Calculated properties

displacement of H<sub>2</sub>O from [Ir(H<sub>2</sub>O)<sub>6</sub>]³⁺ by C<sub>3</sub>H<sub>4</sub>N<sub>2</sub> to form [Ir(C<sub>3</sub>H<sub>4</sub>N<sub>2</sub>)(H<sub>2</sub>O)<sub>5</sub>]³⁺ in aqueous solution, ligand, in any protonation state: imidazole / ωB97M-V/SMD//B3LYP-D4 with 12 explicit outer waters (remark: this method missed its lab check; the method's mean absolute error on like measurements is 2.5 log units; a structure keeps a stray imaginary mode) / decadic logarithm of the complexation constant at 25 °C: 12.1 / standard free energy of reaction (ΔG°_r, 25 °C): -69.0 kJ/mol